{"formula": "Pd", "sg": "Fm-3m", "case": "in tension along [100], other stresses relaxed", "xc": "r²SCAN", "remark": "a lower, probably false magnetic state was set aside", "elastic strain energy per atom under a tensile strain of 1% [meV atom⁻¹]": 0.3, "elastic strain energy per atom under a tensile strain of 2.5% [meV atom⁻¹]": 2.0, "elastic strain energy per atom under a tensile strain of 5% [meV atom⁻¹]": 8.1}
{"formula": "intermetallic TiAl", "sg": "P4/mmm", "case": "L10 structure, in uniaxial strain normal to (100), lateral lattice held", "xc": "r²SCAN", "remark": "run without spin, though a magnetic state lies lower at the highest stress; past the first instability in r2SCAN", "elastic strain energy per atom under a tensile strain of 21% [meV atom⁻¹]": 314.2, "elastic strain energy per atom under a tensile strain of 24% [meV atom⁻¹]": 388.1, "elastic strain energy per atom under a tensile strain of 27% [meV atom⁻¹]": 463.1, "elastic strain energy per atom under a tensile strain of 30% [meV atom⁻¹]": 537.9, "elastic strain energy per atom under a tensile strain of 33% [meV atom⁻¹]": 611.4}
{"formula": "cadmium telluride (CdTe)", "sg": "F-43m", "case": "in shear on (110) along [001], other stresses relaxed", "xc": "r²SCAN", "remark": "past the peak, where the crystal may have given way", "strain energy at 25.8% shear strain [meV atom⁻¹]": 167.3}
{"formula": "molybdenum silicide (Mo3Si)", "sg": "Pm-3n", "case": "Cr3Si-type structure, in tension along [100], other stresses relaxed", "xc": "r²SCAN", "remark": "past the first instability in r2SCAN", "elastic strain energy per atom under a tensile strain of 20% [meV atom⁻¹]": 444.7, "elastic strain energy per atom under a tensile strain of 22.5% [meV atom⁻¹]": 526.0, "elastic strain energy per atom under a tensile strain of 25% [meV atom⁻¹]": 608.2, "elastic strain energy per atom under a tensile strain of 27.5% [meV atom⁻¹]": 690.6, "elastic strain energy per atom under a tensile strain of 30% [meV atom⁻¹]": 772.8, "elastic strain energy per atom under a tensile strain of 32.5% [meV atom⁻¹]": 854.7}
{"formula": "Ru", "sg": "Fm-3m", "case": "in biaxial tension in (110), equal strains in the plane, free along its normal", "xc": "r²SCAN", "remark": "past the first instability in r2SCAN", "elastic strain energy per atom under a biaxial strain of 15% [meV atom⁻¹]": 839.2, "elastic strain energy per atom under a biaxial strain of 16% [meV atom⁻¹]": 918.0}
{"formula": "lithium fluoride (LiF)", "sg": "Fm-3m", "case": "in shear on (001) along [110], other stresses relaxed", "xc": "r²SCAN", "strain energy at 1.4% shear strain [meV atom⁻¹]": 0.4, "strain energy at 3.5% shear strain [meV atom⁻¹]": 2.1, "strain energy at 7% shear strain [meV atom⁻¹]": 8.1, "strain energy at 10.5% shear strain [meV atom⁻¹]": 18.0, "strain energy at 14% shear strain [meV atom⁻¹]": 31.3, "strain energy at 17.5% shear strain [meV atom⁻¹]": 47.4}